a mean-field microkinetic model on optB88-vdW//rev-vdW-DF2 (worse than guessing on published processes) predicts that Ru thermal ALD on a substrate of Ru(0001) (pulse sequence: Ru(1,5-COD)(CO)$_3$, CH$_3$CH$_2$OH) (doses: 10 Pa for 2 s then 100 Pa for 10 s, with 5 s purges, cod: 1,5-cyclooctadiene) (remark: this model missed its lab check; the model has no sink for the precursor's carbon, so any that stays limits growth; no growth of Ru, with solid C favoured; that may be false, as this functional puts deposition too far uphill) has a net Ru growth per cycle (100 °C) of 0.00 atoms/nm², a net Ru growth per cycle (200 °C) of 0.00 atoms/nm², a net Ru growth per cycle (300 °C) of 0.00 atoms/nm² and a net Ru growth per cycle (400 °C) of 0.00 atoms/nm².
a mean-field microkinetic model on r2SCAN+rVV10//rev-vdW-DF2 (worse than guessing on published processes) gives RuSi growth by thermal ALD on CsCl-type RuSi(110) with Ru/Si termination ([RuCl2(CO)3]2 pulsed first, SiH4 second) (doses: 10 Pa for 2 s then 100 Pa for 10 s, with 5 s purges) (remark: this model missed its lab check; growth from the precursor alone may be false; the model has no sink for the precursor's carbon, so any that stays limits growth; some by-products' volatility is assumed; self-limited growth, off the film's composition) a net Ru growth per cycle (200 °C) of 13 atoms/nm² and a net Si growth per cycle (200 °C) of 19 atoms/nm².